Simulation summary

We ran rev-vdW-DF2 on LuMgNO [P4/mmm, no. 123] and found that its volume per atom is 12.0 Å3/atom.
We ran GGA-PBEsol on NiGeF6 [R-3, no. 148] and found that its θD^el is 425.6 K.